ion-pair production in the gas phase (e + PHBr2 → PHBr⁺ + Br⁻ + e) / CCSD(T)//ωB97X-D3(BJ) (remark: not checked against measurements) / minimum energy thermochemically required for the reaction at 0 K: 8.24 eV